Calculated properties

BaClBr (space group Pnma, No. 62), neutral chlorine antisite on the bromine site (Cl_{Br}), 24-atom supercell, referenced to the pure elements by HSE06 -> defect formation energy -0.38 eV